- LiS in P63/mmc, +1.5% biaxial strain in the (0001) plane: TPSS calculated bandgap energy 1.41 eV
- Ga4NP2As in Cm, +1.5% uniaxial strain along [001]: DFT-HSE06 calculated bandgap energy 0.35 eV
- V3Ta2Al in P4/mmm, on the lattice of V3W2Al: HISS+SOC calculated bandgap energy 0.00 eV
- NiSn in C2/m: DFT-r2SCAN calculated bandgap energy 0.00 eV
- RhSn2 in Cmce, +2% uniaxial strain along [100], other dimensions held: DFT-r2SCAN calculated bandgap energy 0.00 eV [experimental value: unstrained RhSn2 (C16, I4/mcm): band gap 0 eV (a metal, no gap)]
- FeS6F2 in P-1, spins alternating (010) planes: r2SCAN0 calculated bandgap energy 3.45 eV
- ZrTaMo2S8 in Pmm2, -1% biaxial strain in the (010) plane: r2SCAN+rVV10 calculated bandgap energy 0.00 eV
- Mg2AuInS4 in Amm2: WC calculated bandgap energy 0.00 eV